r²SCAN predicts that RbSO2F (P21/m) has an electron effective mass along a of 0.67 mₑ and an electron effective mass along [010] of 12 mₑ. HSE gives C12H14N2O6S (C2/c, No. 15) a computed direct gap Eg^dir of 4.96 eV and a computed Eg (with SOC) of 4.91 eV. r2SCAN+U predicts that Mo4Cu3O12 (R-3, No. 148) has an electron DOS effective mass of 0.84 mₑ, a NC (300 K) of 1.9e+19 cm⁻³, a ΔE to next CB (same spin) of 0.32 eV, an opposite-spin CB edge relative to the overall CB minimum of 0.83 eV, a hole effective mass mp* of 0.71 mₑ and a density of states effective mass of holes of 2.5 mₑ. r²SCAN gives Li6PS5I (Cc) a mean Bader basin volume V_Bader of Li of 3.8 Å3, a mean Bader basin volume V_Bader of P of 10.1 Å3, a mean Bader basin volume V_Bader of S of 35.0 Å3 and a mean Bader basin volume V_Bader of I of 53.6 Å3. r2SCAN+U predicts that Mg30CrVO32 (P4/mmm) has an effective density of states in the valence band at 300 K of 5.5e+20 cm⁻³, a separation of the two highest valence bands in the VBM spin channel of 1.54 eV and an energy spacing ΔE between the α- and β-spin valence-band tops of 0.98 eV. r²SCAN predicts that Fe3MnZr2 (P63/mmc, No. 194) has a mean Bader basin volume V_Bader of Zr of 14.9 Å3, a mean Bader basin volume V_Bader of Mn of 15.0 Å3 and a mean Bader basin volume V_Bader of Fe of 15.6 Å3. HSE gives SnAlGa (F-43m, No. 216) a computed Eg (with SOC) of 0.00 eV. r2SCAN+rVV10 gives UHg3Se2Cl6 (C2/m, No. 12) a principal component of the electric field gradient at the selenium site of -23.2 ×10²¹ V/m² and an asymmetry parameter η of the Se EFG tensor of 0.56.